With HSE06 on r²SCAN geometries, we obtain for an H atom (of a hydroxyl; nearest O at 0.978 and 2.07 Å; its O has Ga at 1.95 Å (which has 4 O), In at 2.33 Å (6 O), In at 2.34 Å (6 O)) at an O vacancy holding two H (charge +2; as one H on metal and a hydroxyl; the missing O was bonded to 4 In; nearest metals In at 2.1 Å, In at 2.2 Å, In at 2.5 Å, In at 2.6 Å and Ga at 3.6 Å) in amorphous indium gallium oxide with an atomic In:Ga ratio of 2:1 (remark: such values missed their lab check, which had only other elements; a learned potential made the glass) a quadrupole coupling C_Q of ²H of 0.263 MHz and a field-gradient asymmetry η of 0.06.
Calculations on non-polar orthorhombic (Pbcn) HfO2 with N on 1.56% of the anion sites and H on 1.56% of the anion sites (variable-cell relaxation to zero stress, Hf32O62NH supercell) with LDA (remark: not checked against measurements) yield a shortest edge of the pseudocubic cell of 4.893 Å, a middle edge of the pseudocubic cell of 5.145 Å and a longest edge of the pseudocubic cell of 5.629 Å.
With r²SCAN molecular dynamics, we obtain for one impact of a neutral 50 eV Ar atom on bare Mo(110) (incident at 75° from the normal, on a line that passes 1.79 Å from Mo at the top and 1.24 Å from Mo at the top, slab at 0 K, at the moment of the greatest force on the projectile) (remark: one trajectory, not a mean) a force on the projectile of 11.1 eV/Å, a distance from the projectile to the nearest Mo atom of 2.01 Å, a depth of the projectile (below the host's highest atom, negative above it) of -1.93 Å and a kinetic energy of the projectile of 46.84 eV.
With r²SCAN+rVV10, we obtain for polar orthorhombic (Pca21) HfO2 with uncompensated vacancies on 3.12% of the O sites ((001) film at -2% biaxial strain, Hf32O62 cell, lowest unconstrained path found for polarization reversal in 32 formula units) (remark: not checked against measurements; a path that begins at a vacancy wasn't tried) a switching barrier of 33.8 meV per formula unit.
With r²SCAN, we obtain for O-deficient site (V_O) with added H close to the a-SiO2/a-InGaZnO4 interface (1.5 Å from interface 2 on the amorphous SiO2 side) (remark: one site in one model; not checked against measurements) a binding energy (positive if bound) relative to a free H atom (charge +1 before and after) of 3.89 eV.
Calculations on subsurface interstitial H under the W(100) surface (1.2 H atoms/nm², most stable site 2.15 to 4.3 Å deep) with RPBE on rescaled rev-vdW-DF2 geometries (remark: the same calculation in rev-vdW-DF2 missed its lab check on pure metals) yield an energy relative to H on the surface of 1.75 eV.
With r²SCAN, we obtain for osmium diffusion via vacancies in MoC (P-6m2) (substitutional on the C site, paired with V_C) a Bader charge of Os (at the transition state) of -0.77 e, a magnetic moment of Os (at the transition state) of 0 μB, a relaxation volume (at the transition state) of 16.7 Å³, a shortest Os-Mo distance (at the transition state) of 2.28 Å and a shortest Os-C distance (at the transition state) of 2.51 Å.
With HSE06 on r²SCAN geometries, we obtain for Cr on Si's site at the perfect 60° dislocation in Si (Fd-3m) (Burgers vector 1/2⟨110⟩, line along ⟨110⟩, glide plane (111), core structure: glide set, with a 5/7 ring and its core atoms paired along the line, one defect per 15.4 Å of line) (remark: not checked against measurements) a most stable charge state (at the core, Fermi level at mid-gap) of 0.00 e, a most stable charge state (in the bulk, Fermi level at mid-gap) of 0.00 e and a transition level above the bulk valence band (0/-1, in the bulk) of 0.88 eV.
Calculations on the aqueous oxidation of the Si-H bond of Si(SiH3)2F-H (a cluster model of silicon) by H2O2 with HCl (3 additional explicit water molecules, 1 M preassociated etchant, stepwise oxidation) with r²SCAN-D4/SMD//B3LYP-D4 (remark: this method missed its lab check) yield a Gibbs energy of the reactant complex relative to the separated reactants (25 °C) of 16.6 kJ/mol, a Gibbs energy of the intermediate relative to the separated reactants (adduct, 25 °C) of 60.8 kJ/mol, a Gibbs energy of the second transition state relative to the separated reactants (H-O forms, Si-H breaks and O-O breaks, 25 °C) of 75.6 kJ/mol and a Gibbs energy of the product complex relative to the separated reactants (25 °C) of -428.8 kJ/mol.
Calculations on regular silicon-oxygen bond near the interface of amorphous Y2O3 on amorphous SiO2 (0.7 Å into the amorphous SiO2 from interface 1, total charge 0, reaction: Si-O + H2 → Si-H + H-O) with r²SCAN + harmonic transition-state theory (remark: one path at one site in one model; may include a change elsewhere in the stack; only H's modes are counted; no tunnelling; not checked against measurements) yield a kinetic isotope effect on the forward rate, hydrogen over deuterium (at 125 °C) of 1.5, a kinetic isotope effect on the forward rate, hydrogen over deuterium (at 400 °C) of 1.6, a kinetic isotope effect on the reverse rate, hydrogen over deuterium (at 125 °C) of 3.0 and a kinetic isotope effect on the reverse rate, hydrogen over deuterium (at 400 °C) of 2.0.
Calculations on a P-stacked heterobilayer of GaSe-structured AlSe over ZrS2 with the AbC AbbA stacking sequence (stacking listed bottom to top, anions in uppercase, layers strained to a common in-plane lattice constant) with rev-vdW-DF2 (remark: not checked against measurements) yield a valence band maximum relative to the vacuum above of -6.023 eV and a conduction band minimum relative to the vacuum above of -5.327 eV.
Calculations on the band of the up-and-down vibration of H bonded to three Ru (one mode per cell) at the reacting site after the step Pt(MeCp)Me3 → C9H15Pt* + H* (Pt(MeCp)Me3 dissociates at a C-H bond of the ring's methyl) on Ru(0001) + 1/4 ML O (hcp hollows, 2×2) (computational cell 1.0 nm² in area) with PBEsol (remark: not checked against measurements; the product may have lower forms) yield an infrared intensity (per cell, field normal to the surface) of 0.0 km/mol.
Calculations on gaseous AlCl2(NCO) (name: dichloro(isocyanato)aluminium) with binary-encounter-Bethe (BEB) theory on G0W0 levels//ωB97X-D3(BJ) (remark: not checked against measurements) yield a total electron-impact ionization cross section at 100 eV of 13.0 Å², a total electron-impact ionization cross section at 200 eV of 10.4 Å², a total electron-impact ionization cross section at 500 eV of 6.10 Å² and a total electron-impact ionization cross section at 1000 eV of 3.70 Å².
With rev-vdW-DF2, we obtain for an ordered monolayer of the carboxylic acid C12H22O2 (R-COOH → RCOO* + ½ H2, R = undec-10-enyl) on bare (100) surface of TiN (surface density 3.74 molecules per nm², 1 in each cell) a number of gauche bonds in the tails of 0 per cell, a mean number of bonds to the surface of 2 per molecule and a mean bond length from the molecule's O to the surface's Ti of 2.08 Å.
Calculations on a single Ga adatom on a MoTe2 monolayer with r²SCAN+rVV10 yield a distance to the nearest Te atom (at its lowest site) of 2.90 Å, a height above the clean surface's outermost atom (at its lowest site) of 2.00 Å, a Bader charge (at its lowest site) of 0.46 e and a magnitude of its Hirshfeld spin moment (at its lowest site) of 0.01 μB.
With ωB97M-V/C-PCM//B3LYP-D4, we obtain for the aqueous Si(OSiH3)(OH)2-OSiH3 + OH⁻ reaction (Si–O cleavage, SiO2 cluster model) (4 extra explicit H2O, [etchant] = 1 M, associative pathway) (remark: this method missed its lab check; the change with temperature is unreliable) a log10 of the Eyring rate per bond in s⁻¹ (80 °C, 1 mol/L of etchant) of 3.8.
With PBEsol, we obtain for the band of the bend of OH bonded to Hf and Si (one mode per cell) at the reacting site before the step O-H* + O-Hf(OH)3* → (O)2Hf(OH)2* + H2O (earlier: HfCl4 binds at O-H and loses Cl as HCl, then H2O replaces the grafted group's Cl with OH, releasing HCl (three times)) on amorphous SiO2 with 4.1 OH per nm² (1.5 nm² cell) (remark: not checked against measurements; one small patch, and a learned potential made the glass; rough, from few k-points) an infrared intensity (per cell, summed over both in-plane directions) of 74 km/mol.
With binary-encounter-Bethe (BEB) theory on G0W0 levels//ωB97X-D3(BJ), we obtain for gaseous RuCl2(CO) (name: carbonyldichlororuthenium) (remark: not checked against measurements) a total electron-impact ionization cross section at 10 eV of 0.0280 Å², a total electron-impact ionization cross section at 12 eV of 0.474 Å², a total electron-impact ionization cross section at 15 eV of 2.48 Å², a total electron-impact ionization cross section at 20 eV of 5.85 Å², a total electron-impact ionization cross section at 30 eV of 10.6 Å² and a total electron-impact ionization cross section at 50 eV of 14.4 Å².
With harmonic transition-state theory on RPBE//rev-vdW-DF2, we obtain for the reaction Zr(CH3O)(MeCp)2(CH3)* → Zr(CH3O)(MeCp)(CH3)* + (MeCp)* on Al-terminated D023-ZrAl3(110) (remark: the saddle is mainly another motion than the bond's breaking; the reactant is unbound in this method, so this means little) a log10 of the forward rate constant in s⁻¹ (200 °C) of 1.2, a log10 of the forward rate constant in s⁻¹ (300 °C) of 3.3 and a log10 of the forward rate constant in s⁻¹ (400 °C) of 4.8.
With HSE06 on r²SCAN geometries, we obtain for an O atom (bonded to 2 In and 2 Zn; 3.22 Å from the defect) at interstitial H (charge +1; as a hydroxyl; nearest metals Zn at 2.4 Å, In at 2.6 Å, Zn at 2.7 Å, In at 2.7 Å and In at 2.8 Å) in amorphous indium zinc oxide with an atomic In:Zn ratio of 5:1 (remark: such values missed their lab check; a learned potential made the glass) a quadrupole coupling C_Q of ¹⁷O of 3.09 MHz.
Calculations on HO2⁻ oxidation of the Si-Si bond in Si(OH)3-Si(GeH3)3, a cluster model of SiGe, in water (stepwise oxidation mechanism, 3 additional explicit waters, etchant concentration 1 mol/L) with ωB97M-V/C-PCM//B3LYP-D4 (remark: this method missed its lab check) yield a Gibbs energy barrier at 25 °C (largest rise from the reactants or any minimum reached first) of 33.6 kJ/mol and a log10 of the Eyring rate per bond in s⁻¹ (25 °C, 1 mol/L of etchant) of 6.9.
Calculations on Zr_Al–Zn_Al in w-AlN (charge -1, spin 1/2, about Cs symmetry, nucleus: Zr with 5 N at 1.99 to 2.70 Å, part of the defect and with the most spin) with DD-PBE0 on HSE06 geometries (remark: hardly checked against measurements for such a metal; much of the isotropic part may be the PAW potential's error; the isotropic part is numerically unsure by about 3 MHz; the orbital term is left out, and may be large; the isotropic part lacks core polarization) yield an isotropic ⁹¹Zr hyperfine coupling a of 111 MHz.
With HSE06, we obtain for C_i–Mg_Si in 4H-SiC (most stable configuration of each charge state) (remark: not checked against measurements) a relaxation volume (charge -2, Fermi level at the valence band top) of 18.2 Å³, a relaxation volume (charge -2, Fermi level at the conduction band bottom) of 17.4 Å³, a slope of the formation energy with tensile biaxial strain in the (001) plane (charge -2, Fermi level at the valence band top) of -436 meV/%, a slope of the formation energy with tensile strain under uniaxial stress along [100] (charge -2, Fermi level at the valence band top, minimum over orientations) of -286 meV/% and a slope of the formation energy with tensile strain under uniaxial stress along [100] (charge -2, Fermi level at the valence band top, maximum over orientations) of -116 meV/%.
Calculations on two-layer MgBr2 in parallel orientation (bottom layer AbC, top layer BcA) (stacking listed bottom to top, anions in uppercase) with r²SCAN+rVV10 (remark: not checked against measurements) yield an energy relative to AbC AbC stacking of 0.92 meV per unit cell.